DFT results

At the r2SCAN level, vanadium phosphide (VP) [P-6m2, no. 187] shows a crystal density of 5.134 g/cm3, a mean nearest-neighbour (NN) spacing of 2.390 Å, an a-axis length of 3.122 Å, a unit-cell edge length c of 3.139 Å and a d_min(V–any atom) of 2.390 Å. Experimentally, VP (P63/mmc) has a density of 4.993 g/cm³ (X-ray).

According to MACE-MPA-0 (machine-learned potential), CdSbP [C2] (remark: without LO-TO splitting) has a highest Γ-point phonon frequency of 352 cm^-1.